Computed values

Crystal, Symmetry, System, Functional, Remark, Result
Al12GaMg16, Cm, -, r2SCAN, -, bulk modulus 55 GPa
ScCo2Sb, Fm-3m, -, r2SCAN, -, magnetic moment 0.5 μB per atom
NaB3H8 (sodium octahydridotriborate), Pmmn, -, r2SCAN+rVV10, -, "electrons per atom (filled shells, B 2p) 2.6; band centre from the valence band top (filled shells, B 2p) -2.14 eV; electrons per atom (filled shells, H 1s) 1.0; band centre from the valence band top (filled shells, H 1s) -2.89 eV"
C30H24CoN4O8, P-1, -, r2SCAN+rVV10, -, magnetisation 0.055 T
YbLaS3, Pnma, -, r2SCAN, -, formation energy -2.3 eV per atom
In4Ir2La3, P-6, -, r2SCAN, -, formation energy -0.7 eV per atom
Zn3Pt2Sc, P6/mmm, -, r2SCAN, -, nearest neighbours (Zn–Zn) 2.55 Å; nearest neighbours (Pt–Zn) 2.60 Å; nearest neighbours (Sc–Pt) 2.95 Å
TmLuCu2O2Se2, P4mm, -, r2SCAN shifted to the HSE06 gap, 4f levels left out, calculated onset above band gap 0.05 eV; onset of direct absorption at 10 per μm 3.52 eV; direct absorption at 589 nm 0.00 per μm; efficiency of an ideal solar cell 0.5 μm thick by direct absorption 15.1 %
Sn2Ga2Zr5, Cmce, -, r2SCAN, -, "electrons per atom (filled shells, Zr 4d) 3.0; band centre from the Fermi level (filled shells, Zr 4d) -1.59 eV; electrons per atom (filled shells, Ga 4s) 1.1; band centre from the Fermi level (filled shells, Ga 4s) -6.56 eV; electrons per atom (filled shells, Ga 4p) 2.4; band centre from the Fermi level (filled shells, Ga 4p) -2.09 eV"
stannite ZnCu2SiTe4, I-42m, -, r2SCAN+rVV10, -, "band centre from the valence band top (filled shells, Te 5s) -11.97 eV; electrons per atom (filled shells, Te 5p) 4.6; band centre from the valence band top (filled shells, Te 5p) -3.52 eV"
SnScNaCl6, P-31c, -, r2SCAN+rVV10 shifted to the HSE06 gap, -, onset of direct absorption at 1 per μm 3.83 eV; calculated onset above band gap 0.30 eV; onset of direct absorption at 10 per μm 4.09 eV; direct absorption at 589 nm 0.00 per μm; efficiency of an ideal solar cell 0.5 μm thick by direct absorption 0.2 %
NiCaCN, P4/nmm, -, r2SCAN, -, mean interband ε2 from 800 to 2500 nm 17
EuRbS2, R-3m, -, r2SCAN+rVV10, -, field gradient Vzz (Rb) -5.65 ×10²¹ V/m²; field gradient's asymmetry (Rb) 0.00; quadrupole coupling size (Rb) 18.2 MHz; highest NQR line (Rb) 9.11 MHz; field gradient Vzz (S) 1.53 ×10²¹ V/m²; field gradient's asymmetry (S) 0.00
Ni12SiB5, Immm, -, r2SCAN, -, mean Bader charge (Ni) 0.06 e; mean Bader charge (Si) 0.26 e; mean Bader charge (B) -0.19 e
Zn4PdLa2Ge3, P-4m2, -, r2SCAN, -, mean interband ε2 from 800 to 2500 nm 26
PtRb2H4, P42/mnm, -, r2SCAN, -, electron effective mass 0.96 electron masses
Ga4Ir2Mn, R-3m, -, r2SCAN, -, reflectance (450 nm) 41 %; reflectance (550 nm) 50 %; reflectance (633 nm) 58 %; reflectance (650 nm) 59 %
C11H19ClNNbOSi, P-1, -, r2SCAN+rVV10, -, "electrons per atom (filled shells, N 2p) 3.7; band centre from the valence band top (filled shells, N 2p) -2.15 eV; electrons per atom (filled shells, H 1s) 0.7; band centre from the valence band top (filled shells, H 1s) -4.75 eV; electrons per atom (filled shells, Nb 4d) 3.1; band centre from the valence band top (filled shells, Nb 4d) -2.81 eV"
La2MgCo, P4/mmm, -, r2SCAN, -, colour CIELAB (L*) 80; colour CIELAB (a*) -1; colour CIELAB (b*) -3; colour CIELAB (C*) 3
CaRh6GeAs3, P-6m2, -, r2SCAN, -, mean interband ε2 from 800 to 2500 nm 30
Rb2WF6, P-3m1, -, r2SCAN+U, -, magnetisation 0.15 T
N2H8SnF6, P-3m1, -, r2SCAN+rVV10, -, field gradient Vzz (F) 10.7 ×10²¹ V/m²; field gradient's asymmetry (F) 0.02
SnTeO4, Pnc2, 119Sn Mössbauer spectroscopy, r2SCAN, -, isomer shift against CaSnO3 or SnO2 (Sn) 0.20 mm/s; quadrupole splitting (Sn) 0.52 mm/s; field gradient Vzz (Sn) -5.84 ×10²¹ V/m²; field gradient's asymmetry (Sn) 0.72
Al4Au3La2Ge, P-4m2, -, r2SCAN, -, states at the Fermi level per eV per atom of its element (La 5d) 0.59; states at the Fermi level per eV per atom of its element (La 4f) 0.079; states at the Fermi level per eV per atom of its element (Au 5d) 0.067; states at the Fermi level per eV per atom of its element (Al 3p) 0.28; states at the Fermi level per eV per atom of its element (Ge 4s) 0.059; states at the Fermi level per eV per atom of its element (Ge 4p) 0.19